Calculated properties

[r²SCAN with semicore states] amorphous In-Zn-O with In:Zn = 1:3, O atom (bonded to 1 In and 3 Zn at 1.90 to 2.17 Å), defect-free, quenched sample 4 (remark: such values missed their lab check; a learned potential made the glass): NQCC C_Q for ¹⁷O = -1.40 MHz
[LAK on r²SCAN geometries] amorphous InGaZnO4 (cooled at 3 K/ps), O atom (bonded to 2 In and 1 Ga; 3.75 Å from the defect) at an O vacancy holding two H (charge +2; as one H on metal and a hydroxyl; the missing O was bonded to 2 In, 1 Ga and 1 Zn; nearest metals Ga at 1.9 Å, Zn at 2.1 Å, In at 2.3 Å, In at 2.5 Å and Zn at 3.3 Å) (remark: such values missed their lab check; a learned potential made the glass): NQCC C_Q for ¹⁷O = 4.91 MHz
[LAK on r²SCAN geometries] amorphous mixed oxide of indium, gallium and zinc in the atomic proportions 5:1:3, O atom (bonded to 2 In and 2 Zn; 2.28 Å from the defect) at an O vacancy (charge +2; the missing O was bonded to 1 In, 1 Ga and 2 Zn; nearest metals Zn at 2.0 Å, Zn at 2.3 Å, In at 2.6 Å, Ga at 2.9 Å and Ga at 3.2 Å) (remark: such values missed their lab check; a learned potential made the glass; includes a lasting rearrangement of the glass): NQCC C_Q for ¹⁷O = -1.44 MHz
[LAK on r²SCAN geometries] amorphous In-Ga-O with In:Ga = 2:1, O atom (bonded to 2 In and 1 Ga; 2.93 Å from the defect) at interstitial H (charge -1; as H on metal; nearest metals In at 1.9 Å, Ga at 2.4 Å, In at 2.6 Å, Ga at 2.9 Å and In at 3.0 Å) (remark: such values missed their lab check; a learned potential made the glass; usually not the lowest form at this charge): NQCC C_Q for ¹⁷O = 5.59 MHz
[HSE06 on r²SCAN geometries] amorphous In-Zn oxide (In:Zn = 1:5), O atom (bonded to 3 In and 2 Zn; 3.06 Å from the defect) at interstitial H (charge +1; as a hydroxyl; nearest metals Zn at 2.4 Å, Zn at 2.4 Å, Zn at 2.6 Å, Zn at 2.7 Å and Zn at 2.7 Å) (remark: such values missed their lab check; a learned potential made the glass): NQCC C_Q for ¹⁷O = 3.10 MHz
[HSE06 on r²SCAN geometries] amorphous mixed oxide of indium, gallium and zinc in the atomic proportions 2:1:1, O atom (bonded to 2 In, 1 Ga and 1 Zn; 3.92 Å from the defect) at interstitial H (charge -1; as a hydroxyl; nearest metals Ga at 2.4 Å, Zn at 2.5 Å, In at 2.6 Å, Zn at 2.7 Å and Ga at 3.1 Å) (remark: such values missed their lab check; a learned potential made the glass; metals trap two of the electrons, and in HSE06 such forms are almost never as stable as charge +1; includes a lasting rearrangement of the glass): NQCC C_Q for ¹⁷O = 3.85 MHz
[LAK on r²SCAN geometries] amorphous In-Zn-O with In:Zn = 2:1, O atom (bonded to 4 In; 3.21 Å from the defect) at an O vacancy holding one H (charge -1; as H on metal; the missing O was bonded to 3 In and 1 Zn; nearest metals Zn at 1.8 Å, In at 1.8 Å, In at 2.2 Å, Zn at 2.9 Å and In at 3.2 Å) (remark: such values missed their lab check; a learned potential made the glass; it may ionize in a larger cell; metals trap two of the electrons, and in HSE06 such forms are almost never as stable as charge +1): NQCC C_Q for ¹⁷O = -2.09 MHz
[HSE06 on r²SCAN geometries] amorphous mixed oxide of indium, gallium and zinc in the atomic proportions 2:1:3, O atom (bonded to 2 In and 1 Ga at 1.89 to 2.07 Å), defect-free, quenched sample 2 (remark: such values missed their lab check; a learned potential made the glass): NQCC C_Q for ¹⁷O = 4.79 MHz
[DFT-r2SCAN] amorphous In-Ga-Zn oxide (In:Ga:Zn = 4:1:1), O atom (bonded to 2 In and 1 Zn; 3.07 Å from the defect) at an O vacancy holding one H (charge -1; as H on metal; the missing O was bonded to 4 In; nearest metals Ga at 1.7 Å, In at 1.7 Å, In at 1.8 Å, In at 3.2 Å and Zn at 3.6 Å) (remark: such values missed their lab check; a learned potential made the glass; it may ionize in a larger cell; metals trap two of the electrons, and in HSE06 such forms are almost never as stable as charge +1): NQCC C_Q for ¹⁷O = 4.85 MHz, quadrupolar asymmetry parameter η_Q = 0.32
[HSE06 on r²SCAN geometries] amorphous mixed oxide of indium, gallium and zinc in the atomic proportions 1:3:6, O atom (bonded to 1 Ga and 2 Zn at 1.83 to 1.96 Å), defect-free, quenched sample 1 (remark: such values missed their lab check; a learned potential made the glass): NQCC C_Q for ¹⁷O = 5.79 MHz
[LAK on r²SCAN geometries] amorphous In-Ga-Zn oxide (In:Ga:Zn = 2:3:1), O atom (bonded to 1 In, 2 Ga and 1 Zn; 2.56 Å from the defect) at an O vacancy (charge 0; the missing O was bonded to 1 In and 2 Ga; nearest metals Ga at 1.4 Å, Ga at 1.7 Å, In at 2.3 Å, Ga at 3.5 Å and Zn at 3.6 Å) (remark: such values missed their lab check; a learned potential made the glass): NQCC C_Q for ¹⁷O = 2.70 MHz
[DFT-r2SCAN] amorphous In-Zn-O with In:Zn = 1:2, O atom (bonded to 3 In and 1 Zn; 2.60 Å from the defect) at an O vacancy holding one H (charge -1; as H on metal; the missing O was bonded to 4 In; nearest metals In at 1.9 Å, In at 2.2 Å, In at 2.3 Å, In at 2.7 Å and Zn at 2.9 Å) (remark: such values missed their lab check; a learned potential made the glass; it may ionize in a larger cell; metals trap two of the electrons, and in HSE06 such forms are almost never as stable as charge +1): NQCC C_Q for ¹⁷O = 2.16 MHz, quadrupolar asymmetry parameter η_Q = 0.22
[DFT-r2SCAN] amorphous mixed oxide of indium, gallium and zinc in the atomic proportions 3:1:2, O atom (bonded to 1 In, 1 Ga and 2 Zn; 3.49 Å from the defect) at interstitial H (charge -1; as H on metal; nearest metals Ga at 1.6 Å, In at 2.2 Å, Zn at 3.2 Å, Zn at 3.3 Å and Zn at 3.3 Å) (remark: such values missed their lab check; a learned potential made the glass; usually not the lowest form at this charge): NQCC C_Q for ¹⁷O = 2.83 MHz, quadrupolar asymmetry parameter η_Q = 0.38
[DFT-r2SCAN] amorphous mixed oxide of indium, gallium and zinc in the atomic proportions 1:3:2, O atom (bonded to 2 Ga and 1 Zn at 1.83 to 1.90 Å), defect-free, quenched sample 7 (remark: such values missed their lab check; a learned potential made the glass): NQCC C_Q for ¹⁷O = 4.96 MHz, quadrupolar asymmetry parameter η_Q = 0.31
[HSE06 on r²SCAN geometries] amorphous In-Ga-O with In:Ga = 1:2, O atom (bonded to 1 In and 2 Ga; 3.05 Å from the defect) at an O vacancy (charge 0; the missing O was bonded to 4 Ga; nearest metals Ga at 1.8 Å, Ga at 2.1 Å, Ga at 2.3 Å, Ga at 2.3 Å and Ga at 3.2 Å) (remark: such values missed their lab check; a learned potential made the glass): NQCC C_Q for ¹⁷O = 5.69 MHz
[LAK on r²SCAN geometries] amorphous In-Ga-Zn oxide (In:Ga:Zn = 3:1:1), O atom (bonded to 2 In and 1 Zn; 3.92 Å from the defect) at an O vacancy holding one H (charge -1; as H on metal; the missing O was bonded to 2 In and 1 Zn; nearest metals Ga at 1.1 Å, Zn at 1.8 Å, Zn at 2.0 Å, In at 3.3 Å and Zn at 3.4 Å) (remark: such values missed their lab check; a learned potential made the glass; it may ionize in a larger cell; metals trap two of the electrons, and in HSE06 such forms are almost never as stable as charge +1): NQCC C_Q for ¹⁷O = 4.36 MHz
[HSE06 on r²SCAN geometries] amorphous Ga2O3, O atom (bonded to 3 Ga; 1.69 Å from the defect) at interstitial H (charge +1; as a hydroxyl; nearest metals Ga at 2.4 Å, Ga at 2.5 Å, Ga at 2.6 Å, Ga at 2.7 Å and Ga at 3.2 Å) (remark: such values missed their lab check; a learned potential made the glass): NQCC C_Q for ¹⁷O = 4.88 MHz
[HSE06 on r²SCAN geometries] amorphous mixed oxide of indium, gallium and zinc in the atomic proportions 1:1:2, O atom (bonded to 1 Ga and 2 Zn; to 1 In, 1 Ga and 2 Zn without the defect; 3.54 Å from the defect) at an O vacancy (charge +2; the missing O was bonded to 3 In and 1 Zn; nearest metals In at 2.1 Å, In at 2.2 Å, Zn at 2.4 Å, In at 2.8 Å and Zn at 3.5 Å) (remark: such values missed their lab check; a learned potential made the glass; includes a lasting rearrangement of the glass): NQCC C_Q for ¹⁷O = 4.81 MHz
[DFT-r2SCAN] am-In2O3, O atom (bonded to 3 In; 2.98 Å from the defect) at an O vacancy holding one H (charge -1; as H on metal; the missing O was bonded to 3 In; nearest metals In at 1.8 Å, In at 1.9 Å, In at 2.2 Å, In at 3.5 Å and In at 3.5 Å) (remark: such values missed their lab check; a learned potential made the glass; it may ionize in a larger cell; metals trap two of the electrons, and in HSE06 such forms are almost never as stable as charge +1): NQCC C_Q for ¹⁷O = 5.38 MHz, quadrupolar asymmetry parameter η_Q = 0.22
[HSE06 on r²SCAN geometries] amorphous In-Zn oxide (In:Zn = 1:1), O atom (bonded to 1 In and 3 Zn; 3.05 Å from the defect) at an O vacancy holding one H (charge +1; as H on metal; the missing O was bonded to 3 In and 1 Zn; nearest metals Zn at 1.9 Å, In at 2.2 Å, In at 2.6 Å, In at 2.7 Å and Zn at 2.7 Å) (remark: such values missed their lab check; a learned potential made the glass): NQCC C_Q for ¹⁷O = 4.40 MHz
[HSE06 on r²SCAN geometries] amorphous mixed oxide of indium, gallium and zinc in the atomic proportions 1:2:1, O atom (bonded to 2 In and 1 Ga; 3.93 Å from the defect) at interstitial H (charge -1; as a hydroxyl; nearest metals Zn at 2.3 Å, Zn at 2.4 Å, Ga at 2.5 Å, In at 2.7 Å and In at 3.0 Å) (remark: such values missed their lab check; a learned potential made the glass; metals trap two of the electrons, and in HSE06 such forms are almost never as stable as charge +1; the sign means little, as η is near 1): NQCC C_Q for ¹⁷O = 4.57 MHz
[DFT-r2SCAN] amorphous Ga-Zn-O with Ga:Zn = 1:2, O atom (bonded to 2 Ga and 2 Zn; 2.90 Å from the defect) at an O vacancy holding one H (charge +1; as H on metal; the missing O was bonded to 2 Ga and 1 Zn; nearest metals Ga at 1.8 Å, Zn at 1.9 Å, Zn at 2.5 Å, Ga at 3.2 Å and Zn at 3.6 Å) (remark: such values missed their lab check; a learned potential made the glass; includes a lasting rearrangement of the glass): NQCC C_Q for ¹⁷O = -2.92 MHz, quadrupolar asymmetry parameter η_Q = 0.37
[HSE06 on r²SCAN geometries] amorphous In-Ga-Zn oxide (In:Ga:Zn = 2:2:1), O atom (bonded to 1 In and 3 Ga at 1.95 to 2.06 Å), defect-free, quenched sample 5 (remark: such values missed their lab check; a learned potential made the glass): NQCC C_Q for ¹⁷O = 2.33 MHz
[LAK on r²SCAN geometries] amorphous mixed oxide of indium, gallium and zinc in the atomic proportions 4:2:3, O atom (bonded to 4 In; 3.18 Å from the defect) at an O vacancy (charge 0; the missing O was bonded to 2 In, 1 Ga and 1 Zn; nearest metals In at 1.7 Å, Zn at 1.9 Å, In at 2.5 Å, Ga at 2.6 Å and Zn at 3.5 Å) (remark: such values missed their lab check; a learned potential made the glass; it may ionize in a larger cell): NQCC C_Q for ¹⁷O = 1.40 MHz
[LAK on r²SCAN geometries] amorphous mixed oxide of indium, gallium and zinc in the atomic proportions 2:1:2, O atom (bonded to 2 In and 1 Zn; 3.01 Å from the defect) at an O vacancy holding one H (charge +1; as H on metal; the missing O was bonded to 3 In and 1 Zn; nearest metals Zn at 1.8 Å, In at 2.2 Å, In at 2.4 Å, In at 2.6 Å and In at 3.2 Å) (remark: such values missed their lab check; a learned potential made the glass): NQCC C_Q for ¹⁷O = 3.81 MHz
[HSE06 on r²SCAN geometries] amorphous mixed oxide of indium, gallium and zinc in the atomic proportions 10:1:1, O atom (bonded to 4 In; to 3 In without the defect; 2.57 Å from the defect) at interstitial H (charge -1; as H on metal; nearest metals In at 1.9 Å, In at 2.3 Å, In at 2.9 Å, Ga at 3.1 Å and Ga at 3.4 Å) (remark: such values missed their lab check; a learned potential made the glass; usually not the lowest form at this charge; the sign means little, as η is near 1): NQCC C_Q for ¹⁷O = -1.39 MHz